Calculated properties

| Compound | Symmetry | System | measured | Method | Remark | Valence band maximum below the vacuum level [eV] |
|---|---|---|---|---|---|---|
| ordered In₀.₇₅Ga₀.₂₅Se₀.₇₅S₀.₂₅ | Cm, monoclinic | two-dimensional structure, 1 monolayer | - | LDA | doubtful | 5.95 |
| Hf1 O1 S1 | P2₁3, cubic | (0 0 1) facet, slab thickness = 11.3 Å | - | LDA | - | 5.15 |
| ordered Ge₀.₂₅Si₀.₇₅ | Pmma, orthorhombic | (1 1 0) facet, 6.9 Å film with H-terminated surfaces | - | LDA | - | 5.55 |
| Li2HCl | R-3m | (10-10) surface, 4.8 Å film | - | GGA-PBEsol | - | 5.60 |
| Cd2ZnTe3 | I-4m2 | (100) surface, 9.1 Å film | - | HSE06@PBE | - | 5.71 |
| Al1 As2 Ga2 P1 | P3m1, trigonal | (112̄0) facet, slab thickness = 7.9 Å | - | GGA-PBE | - | 5.22 |
| Al1 As1 B2 Sb2 | P3m1, trigonal | (112̄0) facet, slab thickness = 7.6 Å | - | GGA-PBEsol | - | 4.89 |
| ordered Ge₀.₅Si₀.₅O₂ | Cmmm, orthorhombic | (1 0 0) facet, slab thickness = 15.2 Å | - | r²SCAN | - | 8.35 |
| anatase TiO2 | I41/amd | (110) surface, 6.7 Å film | TiO2 (anatase, I41/amd): ionisation energy = 7.3 eV (valence band maximum relative to vacuum) | GGA-PBEsol | - | 6.54 |
| Cr1 Ge1 Te3 | R3̄, rhombohedral | two-dimensional structure, 1 monolayer | - | WC | - | 4.96 |
| InS | - | sheet | - | PBE+D3(BJ) | - | 6.55 |
| Cd2 Se3 Zn1 | I4̄m2, tetragonal | (1 0 0) facet, slab thickness = 8.5 Å | - | TPSS | - | 5.72 |
| Ba1 C1 Cl1 Hf1 | R3m, rhombohedral | (112̄0) facet, slab thickness = 7.1 Å | - | GGA-PBE | - | 1.87 |
| ordered GeS₀.₅Se₀.₅ | - | two-dimensional structure | - | GGA-PBEsol | - | 4.72 |
| H1 Tl1 | - | two-dimensional structure | - | revPBE | - | 4.11 |
| wurtzite InAs | P63mc | (10-10) surface, 11.2 Å film | InAs (F-43m): ionisation energy = 5.3 eV (photoemission threshold) | GGA-PBEsol | - | 4.88 |
| bulk Janus 3R-MoSSe | - | two-dimensional structure, 1 monolayer | - | HSE | doubtful | 5.70 |
| Zn2SeTe | R3m | (11-20) surface, 4.2 Å film | - | HSE06@PBE | - | 6.23 |
| Bi1 Ge1 Sb1 Te4 | R3m, rhombohedral | two-dimensional structure, 2 monolayers | - | rev-vdW-DF2 | doubtful | 4.81 |
| wurtzite InN | P6₃mc, hexagonal | (112̄0) facet, slab thickness = 5.3 Å | - | PBE+D4 | - | 5.17 |
| Au1 Cu1 In2 O4 | C2/m, monoclinic | (0 1 0) facet, slab thickness = 6.6 Å | - | PBE+D3(BJ) | - | 4.64 |
| InGaSeTe | - | sheet | - | GGA-PBE | doubtful | 5.06 |
| ordered Sn₀.₅Si₀.₅O₂ | Cmmm, orthorhombic | (0 1 0) facet, slab thickness = 6.5 Å | - | HSE06@PBE | - | 8.87 |
| YSc2InN4 | I-4m2 | (100) surface, 11.6 Å film | - | GGA-PBE | - | 3.73 |